1. BaCo2Sn2 intermetallic (I4/mmm): GGA-PBEsol elastic constant C13 49.07 GPa, elastic constant C33 77.37 GPa, elastic constant C44 19.51 GPa, largest spin moment on one atom 0.470 μB, Poisson's ratio (Hill average) 0.335, longitudinal speed of sound in a polycrystal 3.545 km/s
2. Ge1 Ir1 Ru1 Si1 (P4mm): GGA-PBEsol elastic constant C13 193.6 GPa, elastic constant C33 320.9 GPa, elastic constant C44 36.02 GPa, Drude plasma energy (mean over directions) 5.879 eV, Drude plasma energy (in the basal plane) 6.127 eV, Drude plasma energy (along c) 5.349 eV
3. Sr2PtAu intermetallic (P4/mmm): GGA-PBEsol elastic constant C13 37.66 GPa, elastic constant C33 79.33 GPa, elastic constant C44 24.96 GPa, Drude plasma energy (mean over directions) 5.017 eV, Drude plasma energy (in the basal plane) 5.050 eV, Drude plasma energy (along c) 4.950 eV
4. CaRhZn2 intermetallic (R3m): GGA-PBEsol elastic constant C13 24.27 GPa, elastic constant C33 76.41 GPa, elastic constant C44 13.99 GPa, Drude plasma energy (mean over directions) 4.711 eV, Drude plasma energy (in the basal plane) 5.304 eV, Drude plasma energy (along c) 3.213 eV